Calculated properties

a mean-field microkinetic model on rev-vdW-DF2 (worse than guessing on published processes) gives plasma-free ALD of Ir metal on Ir(111) by successive pulses of Ir(CH2CHCH2)3, CH3CH2I and H2 (doses: 10 Pa for 2 s then 100 Pa for 10 s then 100 Pa for 10 s, with 5 s purges) (remark: this model missed its lab check; the precursor already loosens a ligand as it lands; the model has no sink for the precursor's carbon, so any that stays limits growth; by-products leave only because the model's crowding weakens their binding; unlimited, CVD-like growth from an endless supply of gas, with solid C favoured) a net Ir growth per cycle (400 °C) of 1.5 atoms/nm².